Cu2MgGeSe4 [I-42m], (001) face, terminated by a half-occupied layer of Cu, with 2 Se beneath, from the bulk band edges by r2SCAN => ionization energy 4.9 eV